First-principles data

Si(111) with one H bonded to every outermost Si atom, etch step H(g) → H (on the site's own Si), with the surface's Si-Si (the named bond) parted, which frees SiH2(OH)2 (the first reaction of H• near the Si-Si back bond of (*Si)SiH(OH)2), cell area 1.15 nm² by transition-state theory on HSE06-D3(BJ)//r²SCAN+rVV10 with a CCSD(T) cluster correction (remark: this method missed its lab check on barriers; another bond may react more easily; semilocal DFT tends to lower or remove radicals' barriers) → log10 of the reaction rate per free site (s⁻¹) from the gas at 1 Torr and 25 °C -1.6, log10 of the reaction rate per free site (s⁻¹) from the gas at 1 Torr and 250 °C 1.1, log10 of the reaction rate per free site (s⁻¹) from the gas at 1 Torr and 600 °C 2.6